Simulation summary

At the MACE-MPA-0 (machine-learned potential) level, CsGeSb [P6₃mc, hexagonal] shows a V/N of 35.9 Å^3/atom.

According to DFT (LDA), AsPd₅Pt [P4/mmm, tetragonal] has a V/N of 15.0 Å^3/atom.

At the PET-OMat-S (machine-learned potential) level, Al₈NiTa₂Ti [Pmm2, orthorhombic] shows a heat of formation of -0.29 eV per atom.

According to DFT-PBEsol, NbRuSi [Pnma, orthorhombic] has a DOS within ~0.4 eV of EF of 0.675 states/eV per atom.

Measurements on CaO2 (C11, I4/mmm) find a formation enthalpy of -652.7 kJ/mol, or -2.255 eV/atom (298.15 K). At the AM05 level, CaO₂ (calcium peroxide) [I4₁/amd, tetragonal] (remark: doubtful: it includes the strain energy of another functional's geometry) shows a heat of formation of -1.20 eV per atom.

At the PET-OMAD-S (machine-learned potential) level, AgBaBiSr [F-43m, cubic] (-1% equibiaxial strain in (111)) shows a strain energy of 1.207 meV/atom and an average in-plane stress (tensile positive) of -0.575 GPa.

At the DFT-HSE06 level, Ca₂I₆Mn [P-31m, trigonal] (under 1 GPa) shows a highest spin magnetic moment among all atomic sites of 4.629 Bohr magnetons.

At the DFT-r2SCAN level, Pd2B [Pnnm] (-2.4% uniaxial strain along [010], other dimensions held) shows an average nearest-neighbor distance of 2.104 Å, a shortest B nearest-neighbour distance of 2.104 Å and a maximum first-shell bond length around boron of 2.108 Å.

According to DFT-HSE06, Fe₃Ir₂Ni₃Pt₄ [P2/m, monoclinic] (keeping the Fe₃Co₂Pt₄Ni₃ lattice) has a theoretical band gap Eg of 0.00 eV.

According to DFT-r2SCAN, Cl₅CsFTcTl [Imm2, orthorhombic] has a V/N of 27.3 Å^3/atom.

At the DFT-PBEsol level, LaPSbY [R3m, rhombohedral] shows a ΘD (elastic) of 288.1 K.

At the PET-OMat-S (machine-learned potential) level, Bi₂O₆RuTi [C2/m, monoclinic] (under 16 GPa) shows a V/N of 11.6 Å^3/atom.